r²SCAN+rVV10 predicts that RbCuMoS4 [No. 82] has an E_form of -0.85 eV per atom.

r²SCAN gives Li9MoTc7O32 [No. 38] an E_form of -1.85 eV per atom.

r²SCAN predicts that GdAuSn [No. 186] has an E_form of -0.88 eV per atom.

rev-vdW-DF2 predicts that C3H2S3 [No. 1] has an E_form of 0.15 eV per atom.

Experimentally, AuSe (β, C2/m) has a formation enthalpy of -3.9 kJ/mol (298 K). r²SCAN+rVV10 gives alpha-AuSe [No. 12] an E_form of -0.08 eV per atom.

r²SCAN gives Sc2CuGa3 [P3m1] an E_form of -0.63 eV per atom.

r²SCAN+rVV10 gives La2O3Te [No. 35] an E_form of -3.03 eV per atom.

In experiments on PdCl2 (Pnnm), the formation enthalpy is -189.9 kJ/mol, or -0.6561 eV/atom (298 K). GGA-PBE predicts that PdCl2 [No. 14] has an E_form of -0.53 eV per atom.

HSE predicts that Rb2TlLuF6 [No. 7] has an E_form of -3.20 eV per atom.

r²SCAN+rVV10 predicts that LiReN2 [No. 166] has an E_form of -0.71 eV per atom.

r²SCAN gives Na3LaAl2P4 [P2/c] an E_form of -0.86 eV per atom.

r²SCAN+rVV10 predicts that ZnBe3ReN5 [No. 4] has an E_form of -0.63 eV per atom.

r²SCAN+U predicts that Cs3NiO4 [No. 121] has an E_form of -1.05 eV per atom.

GGA-PBE gives TmPt2B [No. 180] an E_form of -1.02 eV per atom.

r²SCAN gives Pt3Sb [No. 139] an E_form of -0.19 eV per atom.

r²SCAN predicts that Rh2MoO6 [No. 136] has an E_form of -1.43 eV per atom.